Calculated properties

* Y3Ag3Al7Ge in P-1, middle pair: DFT (PBEsol) DOS near EF (about ±0.4 eV) 0.399 states/eV per atom, E(pair) − E(isolated defects) -0.042 eV
* HfCuGaAl in Pmmm, neutral Cu-on-Al antisite, 32-atom cell, from the pure elements: DFT (PBEsol) defect formation enthalpy ΔHf 0.8 eV